r2SCAN predicts that Ge (Fd-3m) with B on 3.12% of the Ge sites (1.4×10²¹ cm⁻³) (periodic array of neutral dopants, at the undoped r2SCAN lattice, no spin-orbit coupling, conduction band edge taken at L) (remark: the same calculation in HSE06 missed its lab check) has an upward shift of the absorption onset energy (pristine host, same hole density, uniform neutralising background) of 0.935 eV, a hole optical effective mass (undoped host, same hole concentration, jellium background) of 0.318 m_e and an unscreened plasma frequency ħω_p (undoped host, same hole density, compensating jellium) of 2.43 eV.